First-principles data

CaPtIn2 in Cmcm, no. 63, r²SCAN meta-GGA geometry, axes labelled b, c, a from longest to shortest
functional: r2SCAN+SOC + Boltzmann transport with a constant mean free path
remark: the same calculation in r2SCAN missed its lab check
apparent carrier concentration from the magnitude of the mean Hall coefficient at 295 K: 22.1 ×10²² cm⁻³
Hall mobility per nanometre of carrier mean free path (T = 295 K): 0.168 cm2/V·s

NbNiTe5 in Cmcm, no. 63, r2SCAN-optimized geometry with lattice parameters a < b < c
functional: PBEsol + Boltzmann transport with a constant mean free path
remark: the same calculation in r2SCAN missed its lab check; without dispersion, so weakly bound layers or chains may lie too far apart; so anisotropic that a polycrystal's value can lie far from the mean
apparent carrier concentration from the magnitude of the mean Hall coefficient at 295 K: 0.781 ×10²² cm⁻³
Hall mobility per nanometre of carrier mean free path (T = 295 K): 2.27 cm2/V·s

Al3Ir in P6_3/mmc, no. 194, at the r2SCAN equilibrium geometry
functional: r2SCAN + Boltzmann transport with a constant mean free path
remark: this method missed its lab check; the bands' parts of the mean Hall coefficient nearly cancel, so unequal scattering could change even its sign
apparent carrier concentration from the magnitude of the mean Hall coefficient at 295 K: 3.03 ×10²² cm⁻³
Hall mobility per nanometre of carrier mean free path (T = 295 K): 0.746 cm2/V·s

SrPtGe in P2_13, no. 198, at the r2SCAN equilibrium geometry
functional: PBEsol + Boltzmann transport with a constant mean free path
remark: the same calculation in r2SCAN missed its lab check
apparent carrier concentration from the magnitude of the mean Hall coefficient at 295 K: 0.572 ×10²² cm⁻³
Hall mobility per nanometre of carrier mean free path (T = 295 K): 2.63 cm2/V·s

cobalt diantimonide in Pnnm, no. 58, relaxed using the r2SCAN functional, c the shortest axis and b the longest
functional: HSE06 + Boltzmann transport with a constant mean free path
remark: the same calculation in r2SCAN missed its lab check; so anisotropic that a polycrystal's value can lie far from the mean
apparent carrier concentration from the magnitude of the mean Hall coefficient at 295 K: 0.685 ×10²² cm⁻³
Hall mobility per nanometre of carrier mean free path (T = 295 K): 3.68 cm2/V·s

Rh3Ga5 in P-1, r2SCAN structure, axes a < b < c
functional: r2SCAN+SOC + Boltzmann transport with a constant mean free path
remark: the same calculation in r2SCAN missed its lab check
apparent carrier concentration from the magnitude of the mean Hall coefficient at 295 K: 5.53 ×10²² cm⁻³
Hall mobility per nanometre of carrier mean free path (T = 295 K): 0.237 cm2/V·s

LiIrB in Fddd, no. 70, r2SCAN-optimized geometry with lattice parameters a < b < c
functional: LAK + Boltzmann transport with a constant mean free path
remark: the same calculation in r2SCAN missed its lab check
apparent carrier concentration from the magnitude of the mean Hall coefficient at 295 K: 1.74 ×10²² cm⁻³
Hall mobility per nanometre of carrier mean free path (T = 295 K): 0.648 cm2/V·s

ZrPdSb in Pnma, no. 62, crystal structure from r2SCAN, cell edges b, a, c in order of increasing length
functional: PBEsol + Boltzmann transport with a constant mean free path
remark: the same calculation in r2SCAN missed its lab check
apparent carrier concentration from the magnitude of the mean Hall coefficient at 295 K: 0.920 ×10²² cm⁻³
Hall mobility per nanometre of carrier mean free path (T = 295 K): 2.45 cm2/V·s